Computed values

According to vdW-DF2, benzaldehyde adsorbed on bare TiN(100) (intact molecule, surface coverage 0.86 nm^-2) has a min. d(O–Ti), adsorbate O to surface Ti of 1.89 angstrom.